Calculated properties

## low-density non-crystalline InGaZnO4 (mass density 5.53 g/cm³), O atom (bonded to 1 In, 1 Ga and 2 Zn; to 1 In, 2 Ga and 2 Zn without the defect; 3.99 Å from the defect) at an O vacancy (charge +2; the missing O was bonded to 3 In; nearest metals In at 2.3 Å, In at 2.4 Å, In at 3.0 Å, Ga at 3.5 Å and In at 3.6 Å)
LAK on r2SCAN geometries results
remark: such values missed their lab check; a learned potential made the glass; includes a lasting rearrangement of the glass; the sign means little, as η is near 1
oxygen-17 quadrupolar coupling C_Q: -1.71 MHz